Calculated properties

| crystal | space group | system | method | remark | result |
|---|---|---|---|---|---|
| SrInBi2 | No. 123 | In_i^{×} defect, periodic cell with 32 atoms | r²SCAN+D4 | - | D(E) averaged from about 0.4 eV below to about 0.4 eV above EF 0.429 states/eV per atom |
| Cs2AgAuTe2(11-20) slab | No. 187 | 4.7 Å thick layer | DFT-PBEsol | - | surface energy γ 0.20 J m⁻² |
| AgSb2Te4 | No. 166 | - | optB88-vdW | - | volume per atom 31.3 Å³/atom |
| NpIr2Si2 | No. 129 | Zn_Si defect (5-fold site), x_Zn = 25% | hybrid DFT (HSE06) | not the ground state | D(E) averaged from about 0.4 eV below to about 0.4 eV above EF 0.445 states/eV per atom; spin polarisation in the vicinity of the Fermi level 10.58 %; net magnetic moment of the simulation cell (spin only) 7.821 Bohr magnetons; largest local magnetic moment (spin contribution) 3.771 Bohr magnetons |
| Ti3C2Si | No. 194 | Pb_Si defect, 1/8 substitution | DFT (r2SCAN) | - | energy of substitution 1.10 eV |
| PdPtSb2(10-10) slab | No. 164 | 3.6 Å thick layer | hybrid DFT (HSE06) | - | theoretical bandgap 0.00 eV |
| CuBiO3 | P21/c | (001) surface, 8.4 Å film | DFT-PBEsol | - | valence band maximum below the vacuum level 5.41 eV |
| BaAuSbSe3(010) slab | No. 11 | 8.1 Å thick layer | DFT (r2SCAN) | - | surface energy γ 0.12 J m⁻² |